r2SCAN predicts that the (110) surface of Hg1 In2 S6 Sn1 (space group I4₁/amd, No. 141) has a surface energy of 0.36 J/m2.

r2SCAN predicts that the (001) surface of B1 N1 Zr4 (space group C2/m, No. 12) has a surface energy of 1.64 J/m2.

r2SCAN predicts that the (001) surface of Ge1 Si1 Ta1 (space group P4/nmm, No. 129) has a surface energy of 1.17 J/m2.

r2SCAN gives the (01-12) surface of Bi2 Mg1 O6 Ti1 (space group R3, No. 146) a surface energy of 0.72 J/m2.